Simulation summary

| Formula | Space group | System | Theory | Remark | Result |
|---|---|---|---|---|---|
| hydroxylated m-HfO$_{2}$ (-111) with 2.3/nm² terminal OH and 2.3/nm² bridging OH, subsequently modified by replacing OH with F (3.1/nm²) | - | recoil ejection of Hf from the surface, kick along the outward normal to the Hf atom, which has 6 Hf-O and 1 Hf-F bonds to the surface and lies 2.01 Å below the highest atom, 1.31 nm² cell at 0 K, one trajectory after a recoil of 24.01 eV, the departing fragment being the kicked atoms with any ligands that hung on them, less any that have broken away | r2SCAN molecular dynamics | - | force pulling the departing fragment back (at 10.3 fs) 6.52 eV/Å; force pulling the departing fragment back (at 20.8 fs) 8.09 eV/Å; force pulling the departing fragment back (at 32.8 fs) 8.13 eV/Å; force pulling the departing fragment back (at 46.3 fs) 8.37 eV/Å; force pulling the departing fragment back (at 64.3 fs) 6.57 eV/Å; force pulling the departing fragment back (at 86.8 fs) 8.33 eV/Å |
| clean W(110) surface | - | surface W atom (bonded to H and 10 W; level with the adsorbate-free surface's top heavy atom; one of 2 alike) beside the adsorbed product of the step NH3 → NH2* + H* (NH3 dissociates at a bond to H), coverage 0.88 per nm² | RPBE ΔSCF on r2SCAN+rVV10 geometries | its lab check passed, but had no case like this; the product may have lower forms | core-level W 4f7/2 binding energy (from the Fermi level, calibrated to one measured line) 31.18 eV; core-level W 4f7/2 binding-energy shift (relative to the substrate's own line) -0.21 eV |
| non-crystalline InGaZnO$_{4}$ formed by cooling at 3 kelvin per picosecond | - | O atom (bonded to 3 In and 1 Ga; 2.87 Å from the defect) at an O vacancy (charge 0; the missing O was bonded to 1 In, 1 Ga and 1 Zn; nearest metals Zn at 1.5 Å, In at 1.6 Å, Ga at 2.6 Å, Ga at 3.3 Å and In at 3.7 Å) | HSE06 on r2SCAN geometries | such values missed their lab check; a learned potential made the glass | quadrupole coupling C_Q of ¹⁷O 1.69 MHz |
| AlEt3 adsorbed on hydroxylated bixbyite In2O3(111), with 3.4 bridging OH per nm² | - | coverage 0.56 per nm², intact | ωB97M-V//r2SCAN+rVV10 | not checked against measurements; counts from the monomer, though the vapour can be largely dimers; at best metastable, as a reacted form is lower in r2SCAN+rVV10 | adsorption energy (negative if bound) -2.32 eV |
| aqueous conversion of [Ti(H2PO4)2(OH)3(H2O)]⁻ (octahedral, singlet, ligand bound by 2 phosphoryl O, protonated at phosphoryl O ×4) to [Ti(HPO4)2(OH)(H2O)2]⁻ (octahedral, singlet, ligand bound by 3 phosphoryl O, protonated at phosphoryl O ×2) | - | balanced by liquid water; ligand, in any protonation state: phosphate | r2SCAN-D4/SMD//B3LYP-D4 with no outer waters | not checked against measurements | standard Gibbs energy change at 25 °C 3.9 kJ/mol |
| clean Al(111) surface | - | Si atom (bonded to 3 Cl and Si) of intact adsorbed Si2Cl6, coverage 0.91 per nm² | r2SCAN ΔSCF on r2SCAN+rVV10 geometries | not checked against measurements; partly dissociated, with a bond stretched by over 18%; at best metastable, as a reacted form is lower | core-level Si 2p3/2 binding-energy shift (relative to Si bonded to 3 Cl and Si in gaseous Si2Cl6, after adding the adsorbate-free surface's work function) -2.69 eV; initial-state part of the Si 2p3/2 shift (relative to Si bonded to 3 Cl and Si in gaseous Si2Cl6, after adding the adsorbate-free surface's work function) -0.73 eV; final-state (screening) part of the Si 2p3/2 shift (relative to Si bonded to 3 Cl and Si in gaseous Si2Cl6, after adding the adsorbate-free surface's work function) -1.96 eV |
| gallium zinc oxide (amorphous, 5 Ga per 1 Zn) | - | Ga atom (bonded to 4 O; 3.76 Å from the defect) at an O vacancy with two H 2.7 and 4.2 Å away (charge +2; as one H on metal and a hydroxyl; the missing O was bonded to 3 Ga; the metals nearest to the vacant site are Ga at 2.0 Å, Ga at 2.1 Å, Ga at 2.4 Å, Ga at 2.8 Å and Ga at 3.4 Å) | HSE06 on r2SCAN geometries | such values missed their lab check; a learned potential made the glass | quadrupole coupling C_Q of ⁷¹Ga -9.1 MHz |
| lone Sb ad-atom directly on InAs(110), with no layer in between | - | - | HSE06//r2SCAN+rVV10 | the same calculation in r2SCAN+rVV10 missed its lab check on barriers | hopping diffusion barrier in the easiest direction 0.334 eV; hopping diffusion barrier in the second easiest direction 1.015 eV |
| alpha-cristobalite SiO$_{2}$ (101) surface carrying 4.9 × 10¹⁴ single silanols/cm² | - | band of the O-H stretch of hydrogen-bonded OH bonded to Si (the lower in wavenumber of 2 such; one mode per cell) at the reacting site before the step Sn-O-H* + HfCl4 → Sn-O-HfCl3* + HCl (earlier: SnCl4 binds at O-H and loses Cl as HCl, then H2O replaces the grafted group's Cl with OH, releasing HCl (three times)), 1.6 nm² cell | rev-vdW-DF2 | not checked against measurements | infrared intensity (per cell, field normal to the surface) 130 km/mol |
| amorphous In-Ga-Zn-O (In:Ga:Zn = 1:1:2) | - | In atom (bonded to 6 O; 3.65 Å from the defect) at an O vacancy holding one H (charge -1; as H on metal; the missing O was bonded to 1 In, 1 Ga and 2 Zn; nearest metals In at 1.7 Å, Zn at 2.1 Å, Zn at 2.2 Å, Ga at 2.6 Å and Ga at 3.5 Å) | LAK on r2SCAN geometries | such values missed their lab check, which had only other elements; a learned potential made the glass; metals trap two of the electrons, and in HSE06 such forms are almost never as stable as charge +1 | quadrupole coupling C_Q of ¹¹⁵In 177 MHz |
| wurtzite gallium(III) nitride | P6$_{3}$mc | nearest-neighbor Mg$_\text{Ga}$–Si$_\text{Ga}$ pair, charge 0, C1 symmetry, local vibrational mode: the 5th highest of 9, mostly of atoms other than the defect's Si, in a phonon gap | r²SCAN | - | share of the mode's kinetic energy (on an N 1.79 Å from the defect's Si, the higher in share of 2 such) 0.28; share of the mode's kinetic energy (on an N 1.78 Å from the defect's Si) 0.23; share of the mode's kinetic energy (on an N 1.79 Å from the defect's Si, the lower in share of 2 such) 0.16; share of the mode's kinetic energy (on an N 1.74 Å from the defect's Si) 0.15; share of the mode's kinetic energy (on a nearby Mg) 0.02 |
| free-standing (111) slab of polar orthorhombic (Pca21) HfO$_{2}$ with 6 cation layers | - | polar axis c, 1×2 cell, with 2 × (OH⁻ added on the positive face and H⁺ added on the negative face), doped with 2 La for Hf and 1 O vacancy per 90 Å² cell, dopants in the outermost cation layer at the polarization's negative face | r2SCAN+rVV10 | not checked against measurements; includes a lasting rearrangement of the host | mean change on doping in the bond vectors of cation layer 1 (counted from the polarization's positive face) 0.00 Å; mean change on doping in the bond vectors of cation layer 2 (counted from the polarization's positive face) 0.00 Å; mean change on doping in the bond vectors of cation layer 3 (counted from the polarization's positive face) 0.01 Å; mean change on doping in the bond vectors of cation layer 4 (counted from the polarization's positive face) 0.02 Å; mean change on doping in the bond vectors of cation layer 5 (counted from the polarization's positive face) 0.09 Å; mean change on doping in the bond vectors of cation layer 6 (counted from the polarization's positive face) 0.41 Å |
| alpha-Al2O3 | R-3c | La on Al's site, in its lowest form at each charge | HSE | not checked against measurements | lowest principal value of the elastic dipole (positive if it expands the crystal) (charge 0) 18.1 eV; middle principal value of the elastic dipole (positive if it expands the crystal) (charge 0) 34.9 eV; highest principal value of the elastic dipole (positive if it expands the crystal) (charge 0) 34.9 eV |
| Ta–N bond breaking by HF$_{2}$⁻(aq) in the TaO(OH)$_{2}$-NHTaO(OH)$_{2}$ cluster model of an oxidized Ta nitride surface | - | 3 further explicit waters, etchant at 1 mol/L, a path on which the metal first binds the new group | ωB97M-V/C-PCM//B3LYP-D4 | this method missed its lab check; includes the metal's uptake of water; the metal may hold too few waters; forms with a further bridge, which can be much lower, were left out | Gibbs energy of the product complex relative to the separated reactants (25 °C) -298.9 kJ/mol |
| Ta | Im-3m | dissolved Bi | PBEsol on r2SCAN geometries | the same calculation in r2SCAN missed its lab check on differences between solutes | equilibrium activation energy of diffusion by vacancies, from its most stable site 3.70 eV |
| CrF3(01-12) at its fivefold site | - | reaction CrCl* + F* + HCl(g) → CrCl2* + HF(g) at a top Cr atom (originally bonded to 5 F), 1.27 nm² cell | HSE06-D3(BJ)//r2SCAN+rVV10 | not checked against measurements; a state may be metastable | reaction energy of the ligand's uptake 0.28 eV |